Simulation summary

Zr2TiNiSi4 (Pm), (100)-plane biaxial strain: -4.5%
functional: MACE-MPA-0 (machine-learned potential)
average volume per atom: 14.7 Å^3/atom

Ca2LuTaO6 (P4/mmm)
functional: SevenNet-0 (machine-learned potential)
formation energy per atom: -3.02 eV per atom

Ga2NP (P3m1), [11-20] axis strained uniaxially by +1.5%
functional: DFT (PBE)
calculated bandgap energy: 0.00 eV

YSc2Ga2N5 (R-3m)
functional: DFT (PBEsol)
hole effective mass (harmonic mean over directions): 0.648 mₑ

InGa2N3 (Cm), +2% biaxial strain in the (100) plane, other dimensions held
functional: DFT (PBE)
strain energy per atom: 11.48 meV/atom
average in-plane stress (σxx + σyy)/2 (tensile > 0): 6.819 GPa

V4CN3 (Pm-3m)
functional: PET-OMat-S (machine-learned potential)
GH: 156.4 GPa
Young's modulus E in the Hill approximation: 400.2 GPa
single-crystal elastic constant C11: 586.3 GPa
single-crystal elastic constant C12: 160.8 GPa
single-crystal elastic constant C44: 127.1 GPa
Poisson's ratio νH in the Hill approximation: 0.280

ordered ZnS0.5Te0.5 (P-4m2), -2.25% biaxial strain in (110), no Poisson relaxation
functional: PBE0@PBE
calculated smallest direct gap: 2.535 eV

CaPd2As2 (I4/mmm), (001)-plane biaxial strain: -3%
functional: rSCAN
near-Fermi-level density of states (DOS, window half-width ≈ 0.2 eV): 0.407 states/eV per atom
average in-plane stress (σxx + σyy)/2 (tensile > 0): -3.760 GPa

ordered Hg0.5Zn0.5Se0.5Te0.5 (P3m1)
functional: PBE+D3(BJ)
calculated bandgap energy: 0.00 eV

Li2PbSnTe4 (I-4)
functional: DFT (PBEsol)
single-crystal elastic constant C11: 22.73 GPa
single-crystal elastic constant C12: 18.09 GPa
single-crystal elastic constant C13: 18.47 GPa
single-crystal elastic constant C33: 28.35 GPa
single-crystal elastic constant C44: -10.78 GPa

ScIn2N3 (Cmc21), [001] axis strained uniaxially by +0.5%
functional: DFT (PBEsol)
calculated smallest direct gap: 1.779 eV

HfVSi4 (Amm2), at 5 GPa
functional: DFT (PBE)
first-shell V bond distance (max.): 2.687 Å
volumetric strain: -3.442 %